DFT results

(100) IrOY$_3$ surface in Cmcm, no. 63, 5.5 Å thick film
functional: DFT (r2SCAN)
average DOS within approximately ±0.2 eV of the Fermi level: 0.783 states/eV per atom

(100) IrRh$_2$Zn surface in I4/mmm, no. 139, 5.7 Å thick film
functional: DFT (PBEsol)
average DOS within approximately ±0.2 eV of the Fermi level: 1.459 states/eV per atom

(11$\bar{2}$0) BiPt$_2$Sn surface in P$\bar{6}$m2, no. 187, 6.4 Å thick film
functional: r2SCAN+SOC
average DOS within approximately ±0.2 eV of the Fermi level: 0.497 states/eV per atom

Co$_2$Pt, thin (001)-oriented layer, slab thickness of about 11 Å
functional: PBEsol+SOC
average DOS within approximately ±0.2 eV of the Fermi level: 1.310 states/eV per atom
highest spin magnetic moment among all atomic sites: 1.914 μB
maximum absolute local orbital moment: 0.141 μB

InLaMgSr in F$\bar{4}$3m, no. 216
functional: OFR2
average DOS within approximately ±0.2 eV of the Fermi level: 0.666 states/eV per atom
Fermi velocity averaged over the Fermi surface: 3.368 10⁵ m/s

(110) Au$_2$Sn surface in I4/mmm, no. 139, 13.1 Å thick film
functional: hybrid DFT (HSE06)
remark: doubtful
average DOS within approximately ±0.2 eV of the Fermi level: 0.321 states/eV per atom

Ir2Si in Pnma, (010) surface, 8.0 Å film
functional: TM
average DOS within approximately ±0.2 eV of the Fermi level: 0.798 states/eV per atom

(001) Ni$_6$Pt$_5$V surface in Immm, no. 71, 16.9 Å thick film
functional: hybrid DFT (HSE06)
average DOS within approximately ±0.2 eV of the Fermi level: 0.783 states/eV per atom

(110) OSc$_2$ surface in I4$_1$/amd, no. 141, 10.8 Å thick film
functional: DFT (r2SCAN)
average DOS within approximately ±0.2 eV of the Fermi level: 0.770 states/eV per atom

(110) AgBiIn surface in F$\bar{4}$3m, no. 216, 7.2 Å thick film
functional: PBEsol+D3(BJ)
remark: doubtful
average DOS within approximately ±0.2 eV of the Fermi level: 0.525 states/eV per atom

Ti3Ir2In3 in P-62m, (10-10) surface, 12.6 Å film
functional: r2SCAN+SOC
average DOS within approximately ±0.2 eV of the Fermi level: 0.535 states/eV per atom

Heusler HfPd2Sn in Fm-3m, (110) surface, 9.2 Å film
functional: HISS
average DOS within approximately ±0.2 eV of the Fermi level: 0.366 states/eV per atom

HfPdNiAl in P-6m2, (11-20) surface, 4.1 Å film
functional: DFT (PBEsol)
average DOS within approximately ±0.2 eV of the Fermi level: 0.769 states/eV per atom

Pt3Te2 in R32
functional: DFT (PBEsol)
average DOS within approximately ±0.2 eV of the Fermi level: 0.308 states/eV per atom
arithmetic mean of the Voigt and Reuss shear moduli: 37.71 GPa
E$_{VRH}$: 102.7 GPa
C11: 187.5 GPa
C12: 116.5 GPa
C13: 78.67 GPa

(10$\bar{1}$0) As$_2$FeNb$_6$ surface in P$\bar{6}$2m, no. 189, 12.2 Å thick film
functional: r2SCAN+rVV10
average DOS within approximately ±0.2 eV of the Fermi level: 0.707 states/eV per atom

(100) CaGa$_2$Pt$_2$ surface in I4/mmm, no. 139, 6.1 Å thick film
functional: DFT (PBEsol)
remark: doubtful
average DOS within approximately ±0.2 eV of the Fermi level: 0.373 states/eV per atom